Computed values

## one Sr atom on free-standing monolayer h-BN with a single B vacancy whose 3 rim atoms are replaced by O, where it lands
r2SCAN+rVV10 results
remark: this method missed its lab check
distance from the sheet's mid-plane: 2.31 Å

## single Li atom on free-standing pristine h-BN monolayer, at its adsorption site
r2SCAN+rVV10 results
remark: this method missed its lab check
distance from the sheet's mid-plane: 2.47 Å

## Al adatom on free-standing 1H-phase MoS2 monolayer under 2% biaxial tension with a top-face and a bottom-face S vacancy placed as close as possible, at the saddle point for penetration through the sheet
r2SCAN+rVV10 results
distance from the sheet's mid-plane: 1.00 Å
Bader charge of Al: 1.27 e
Hirshfeld moment of Al: 0.01 μB
net spin moment: 1 μB
shortest Al-S distance: 2.38 Å
shortest Al-Mo distance: 2.47 Å

## single Sb atom on freestanding monolayer h-BN with a tetravacancy (one N and its three nearest neighbours missing), at the saddle point for penetration through the sheet
r2SCAN+rVV10 results
remark: the top is a crossing of two electronic states
distance from the sheet's mid-plane: 0.26 Å
Bader charge of Sb: 1.74 e
Hirshfeld moment of Sb: 0.12 μB
net spin moment: 3 μB
shortest Sb-N distance: 1.98 Å
deformation energy of the sheet: 0.95 eV

## single Ag atom on freestanding monolayer h-BN with a tetravacancy (one B and its three nearest neighbours missing), at its adsorption site
r2SCAN+rVV10 results
remark: this method missed its lab check
distance from the sheet's mid-plane: 1.39 Å

## one Ni atom on free-standing pristine monolayer 1H-MoS2, at 2% biaxial tension, at the transition state for passing through
r2SCAN+rVV10 results
distance from the sheet's mid-plane: 0.00 Å
Bader charge of Ni: 0.22 e
Hirshfeld moment of Ni: 0.00 μB
net spin moment: 0 μB
shortest Ni-Mo distance: 2.22 Å
shortest Ni-S distance: 2.42 Å

## one Zn atom on a free-standing pristine PtSe2 monolayer with the octahedral 1T structure, at its adsorption site
r2SCAN+rVV10 results
remark: this method missed its lab check
distance from the sheet's mid-plane: 2.68 Å

## Nb adatom on free-standing monovacancy graphene (one C atom missing), at the saddle point for penetration through the sheet
r2SCAN+rVV10 results
distance from the sheet's mid-plane: 0.35 Å
Bader charge of Nb: 1.70 e
Hirshfeld moment of Nb: 0.75 μB
net spin moment: 1 μB
shortest Nb-C distance: 1.90 Å
deformation energy of the sheet: 4.05 eV

## one Ne atom on free-standing pristine monolayer 1T-HfS2, at the transition state for permeation
r2SCAN+rVV10 results
remark: bonds of the sheet break open
distance from the sheet's mid-plane: 0.11 Å
Bader charge of Ne: -0.09 e
shortest distance from the guest Ne to the sheet's Hf: 2.35 Å
widening of the opening (mean in-plane move of the nearest atoms away from the guest): 0.35 Å
largest displacement of an atom of the sheet: 1.04 Å
net spin moment: 0.00 μB

## single Li atom on freestanding pristine monolayer MoSe2 in the 1H phase, at its adsorption site
r2SCAN+rVV10 results
remark: this method missed its lab check
distance from the sheet's mid-plane: 3.17 Å

## one Rh atom on free-standing monolayer h-BN with a V_B + 3 O complex (single B vacancy, 3 rim atoms replaced by O), at the saddle point for penetration through the sheet
r2SCAN+rVV10 results
distance from the sheet's mid-plane: 2.07 Å
Bader charge of Rh: 0.14 e
Hirshfeld moment of Rh: 0.93 μB
net spin moment: 1 μB
shortest Rh-B distance: 1.94 Å
shortest Rh-O distance: 1.95 Å

## one Zr atom on free-standing monolayer 1H-WS2 with one W vacancy, where it lands
r2SCAN+rVV10 results
remark: this method missed its lab check
distance from the sheet's mid-plane: 0.00 Å